First-principles data

Formula	Space group	System	measured	Method	Remark	Result
zinc-blende InAs	F-43m	(110) surface, 12.9 Å film	surface energy 0.43 J/m² (single crystal, (110) face, indentation)	PBE	-	γ_surf 0.48 J/m²
Ca1 O2 Zn1	R-3m, rhombohedral	(11-20) surface plane, 4.8 Å thick layer	-	r2SCAN	-	IP 4.03 eV
Mo1 N2 Nb1	P-6m2, hexagonal	point defect Mo_Nb (q = 0), 36-site supercell	-	PBEsol	-	average outward movement of the atoms coordinating the defect site -0.007 Å; max. displacement of host atoms 0.014 Å
ordered Sc0.5Al0.5N	R-3m, rhombohedral	(11-20) surface plane, 9.1 Å thick layer	-	optB88-vdW	-	calculated minimum vertical band gap 1.304 eV
C1 N3 Nb2 Ta2	C2/m, monoclinic	(010) surface plane, 6.0 Å thick layer	-	r2SCAN	-	E_vac − EF 4.08 eV
pentatantalum trisilicide (Ta5Si3)	Fmmm, orthorhombic	point defect Ga_Si (10-fold site), 1 in every 12 substituted	-	SevenNet-0 (machine-learned potential)	-	substitutional energy 0.77 eV
ordered Ga0.5Al1.5O3	R3, rhombohedral	point defect V_Ga (q = 0), 40-site supercell	-	r2SCAN	-	net spin magnetization integrated over the cell 2.999 Bohr magnetons; largest on-site spin moment 0.561 Bohr magnetons
wurtzite magnesium telluride	-	(10-10) surface plane, 11.9 Å thick layer	-	HSE06@PBE	-	electron affinity χ 3.05 eV
Au1 Hf2	I4/mmm, tetragonal	(001) surface plane, 17.6 Å thick layer	-	LDA	doubtful: it includes the strain energy of another functional's geometry	γ_surf 3.01 J/m²
N2 O1 Ti2	Cmc21, orthorhombic	-	-	MACE-MPA-0 (machine-learned potential)	without LO-TO splitting	maximum zone-center phonon frequency (no LO-TO splitting) 743 cm-1
cobalt (Co)	-	(111)-oriented film, ca. 8 Å thick, outermost cobalt exchanged for nickel	-	LDA	-	D(E) averaged from about 0.2 eV below to about 0.2 eV above EF 1.451 states/eV per atom; spin polarization near the Fermi level -76.23 %; largest on-site spin moment 1.666 Bohr magnetons
As3 Ga3 In1 P1	Pm, monoclinic	-	-	PBE+D3(BJ)	-	atomic volume 23.7 Å³/atom
Ga2 In1 P1 Sb2	Imm2, orthorhombic	(010) surface plane, 8.6 Å thick layer	-	WC	-	electron affinity χ 4.33 eV
Mo1 S4 Ta1	P-6m2, hexagonal	point defect Y_Ta, 1 in every 4 substituted	-	PBE	-	D(E) averaged from about 0.4 eV below to about 0.4 eV above EF 0.251 states/eV per atom
molybdenum monocarbide (MoC)	F-43m, cubic	-	MoC (phase not stated): density 8.78 g/cm³ (293 K, theoretical, from lattice parameters)	PBE	-	unit-cell parameter a 4.686 Å; mass density 6.969 g/cm³; average nearest-neighbour interatomic distance 2.029 Å; average distance from Mo to its 4 nearest neighbors 2.029 Å
Au1 Ga1 Ge1 Se4	I-4, tetragonal	-	-	r2SCAN	-	calculated bandgap 0.89 eV
Ge1 Li6 Mo1 O8	P2, monoclinic	point defect F_O (next to 5 Li and 1 Mo), F doping level: 12.5%	-	LAK	-	calculated E_gap (HOMO-LUMO) 1.202 eV
β-ZrSi	Cmcm	(001) surface, 13.2 Å film	-	LDA	-	D(E) averaged from about 0.2 eV below to about 0.2 eV above EF 0.370 states/eV per atom
Ge2 Se3 Sn4 Te3	Pm, monoclinic	point defect V_Se (q = 0) (site 1 of 3), vs. pure elements, 24 atoms/cell	-	LDA	doubtful: it includes the strain energy of another functional's geometry	E_f 2.50 eV
Mo1 S3 Te1 W1	P3m1, trigonal	point defect V_S (q = 0) (site 5 of 6), 36-site supercell	-	PBE+D3(BJ)	-	average outward movement of the atoms coordinating the defect site 0.015 Å; max. displacement of host atoms 0.084 Å
alpha-quartz beryllium fluoride	-	point defect Li_Be, Li doping level: 11.1%	-	PBE	-	cell parameter along the c axis 5.324 Å; average distance from the dopant site to its 4 nearest neighbors 1.855 Å; relative change in mean atomic volume 8.461 %
As1 Ga6 In2 P6 Sb1	Cm, monoclinic	-	-	PBE+D3	doubtful: it includes the strain energy of another functional's geometry	ΔE_mix vs. Cm In8P6AsSb and Cm Ga8P6AsSb 16.02 meV/atom
Cd2Zn2TeSe3	R3m	-	-	PBEsol	-	conduction-band effective mass 0.06 m0
ZrO2	Pca21	(100) surface, 8.0 Å film	ZrO2 (monoclinic, P21/c): mean surface energy 2.9 J/m² (surface enthalpy, hydrated surface, averaged over facets, calorimetry on nanoparticles)	LDA	doubtful: it includes the strain energy of another functional's geometry	γ_surf 1.77 J/m²